Computed values

Calculations on C on Si's site next to O on N's site in β-Si3N4 (P63/m) (charge +1, Cs symmetry) with r²SCAN yield a ⟨d(C–N)⟩ over 3 N neighbors of the defect C of 1.395 angstrom, a ⟨d(O–Si)⟩ over 2 Si neighbors of the defect O of 1.644 angstrom and a total spin magnetic moment of 0 μB.